DFT results

r2SCAN predicts that HfTaN (C2/m, monoclinic) has an EFG V$_{zz}$ (Hf) of -4.64 ×10²¹ V/m², a quadrupole asymmetry parameter for hafnium of 0.27, a Hf quadrupolar coupling constant C$_{Q}$ (absolute value) of 378 MHz, a position of the highest-frequency peak in the hafnium NQR spectrum of 80.5 MHz, an EFG V$_{zz}$ (Ta) of -6.48 ×10²¹ V/m² and a quadrupole asymmetry parameter for tantalum of 0.18.